Task: estimate the LDA result for the (100) facet of As1 Nb1 P1 Ta1 [#44] (slab thickness = 10.1 Å).
Answer: DOS within ~0.2 eV of EF 0.510 states/eV per atom

Task: estimate the PET-OMat-S (machine-learned potential) result for Mn2CoNiP2 [P21/m].
Answer: wavenumber of the lowest-lying optical phonon at the Brillouin zone centre (negative if imaginary) 139.0 cm^-1

Task: estimate the PBEsol result for the (110) facet of Al4 Co3 Ru1 [#123] (slab thickness = 4.1 Å).
Answer: DOS within ~0.2 eV of EF 1.568 states/eV per atom

Task: estimate the PBEsol result for a tin substitutional on chromium in Cr1 N3 Ti2 [#164] (on 1 of 4 sublattice sites).
Answer: unit cell dimension a 2.997 Å, c-axis lattice parameter 7.248 Å, mean dopant-site bond length (CN = 6) 2.135 Å and per-atom volume change ΔV/V0 4.534 %

Experimentally, ZrO2 (phase not stated) has an electron affinity of 2.07 eV.
Q: What does PBEsol give for the (100) facet of tetragonal zirconia (slab thickness = 9.0 Å)?
A: The electron affinity χ is 2.12 eV.

Q: What does HSE06@PBE give for Al3 Ga1 P4 [#215]?
A: The calculated energy band gap is 2.32 eV.

Q: What does r2SCAN+rVV10 give for a neutral vacancy on the phosphorus sublattice in dicobalt phosphide [#139] (24-atom simulation cell, +1.5% equibiaxial strain parallel to (001))?
A: The total magnetization of the cell is 8.048 Bohr magnetons and the largest atomic spin magnetic moment is 1.250 Bohr magnetons.

Q: What does LDA give for the (110) facet of hafnium silicate [#141] (slab thickness = 4.7 Å)?
A: The E_vac − E_VBM is 8.11 eV.

Q: What does PET-OMat-S (machine-learned potential) give for Ge1 Ni2 Pt2 Si3 [#6]?
A: The V/N is 14.2 A^3/atom.

Q: What does LDA give for a neutral Pb-on-Te antisite in PbCdSeTe [R3m] (28-atom cell, from the pure elements) (remark: doubtful)?
A: The E_form is 1.74 eV.

In the lab, Ag (Fm-3m) shows a work function of 4.26 eV (pure bulk).
Task: estimate the vdW-DF-cx result for the (0001) surface of Ag [R-3m] (4.7 Å film) (remark: doubtful).
Answer: workfunction 4.67 eV

Q: What does PBE give for Ba2 O6 Sn1 Ti1 [#123]?
A: The unit cell dimension a is 5.792 Å, the c-axis lattice parameter is 4.115 Å, the ρ_calc is 6.462 g/cm³, the average nearest-neighbor distance is 2.194 Å and the average nearest-neighbor distance around Ba (CN = 12) is 2.901 Å.

Task: estimate the PBEsol result for the (11-20) facet of silver tantalate [#167] (slab thickness = 5.5 Å).
Answer: electron affinity χ 3.45 eV

Q: What does PBEsol give for the (11-20) facet of Cd1 Hg1 Se2 [#156] (slab thickness = 8.7 Å)?
A: The E_vac − E_VBM is 5.61 eV.

Task: estimate the PBEsol result for the (100) facet of Ga1 In2 P3 [#119] (slab thickness = 6.1 Å).
Answer: electron affinity χ 4.82 eV

Task: estimate the PET-OMat-S (machine-learned potential) result for Ag1 K3 O8 Se2 [#164].
Answer: largest normal-mode wavenumber at the simulation cell's Brillouin-zone center 866.0 cm^-1